First-principles data

Within PBE, CoNi2Cu2 in #139 is found to have a DOS near EF (about ±0.2 eV) of 1.331 states/eV per atom, a spin polarization around the Fermi energy of -72.10 %, a maximum local spin moment of 1.702 μ_B, an orientationally averaged unscreened plasma frequency of 5.418 eV, an ab-plane unscreened plasma frequency of 5.565 eV and a Drude plasma energy ħω_p along the c axis of 5.112 eV.
InBNAs in #156 (under 1 GPa pressure) was studied in LDA, where its DOS near EF (about ±0.2 eV) equals 0.386 states/eV per atom.
TiTaAl2 in #123 was studied in PBE, where its DOS near EF (about ±0.2 eV) equals 0.625 states/eV per atom.
Ti2VTa2C5 in R-3m (+3% biaxial strain in the (0001) plane) was studied in MS2, where its DOS near EF (about ±0.2 eV) equals 0.382 states/eV per atom.
ZrTiSiGe in #25 was studied in LDA, where its DOS near EF (about ±0.2 eV) equals 0.513 states/eV per atom.
Within PBE, PtGe3SeSTe2 in Pm is found to have a DOS near EF (about ±0.2 eV) of 0.357 states/eV per atom.
Within LDA, Zr2TiC3 in #139 is found to have a DOS near EF (about ±0.2 eV) of 0.144 states/eV per atom.
Within vdW-DF-C09, Pt in Fm-3m is found to have a DOS near EF (about ±0.2 eV) of 1.790 states/eV per atom and an average Fermi velocity of 4.304 10⁵ m/s.